Calculated properties

With r2SCAN-D4//ωB97X-D3(BJ), we obtain for the gas-phase reaction Ru(acac)2(CO) + SiH3NHSiH3 → RuH(N(SiH3)2)(acac)2(CO) (second reactant: a molecular model of an imide bridge; surface modeled: silicon nitride; acac: acetylacetonate) (remark: not checked against measurements; a species has a lower, rearranged form; the path may end in a higher isomer of the product) an enthalpy change of the reaction at 298 K of 64.4 kJ mol⁻¹.